Computed values

Calculations on Sr on the Ga site in beta-Ga₂O₃ (charge +1, spin 1, on the Ga site with 6 O at a mean 2.00 Å, about Cs symmetry, nucleus: Sr with 7 O at 2.25 to 2.87 Å, part of the defect, 2.39 Å from the atom with the most spin) with DD-PBE0 on HSE06 geometries (remark: a lower, rearranged state exists; the isotropic part lacks core polarization) yield a strontium-87 Fermi-contact hyperfine coupling of -6.53 MHz and an axial part (A∥ − A_iso)/2 of the ⁸⁷Sr hyperfine interaction of -2.46 MHz.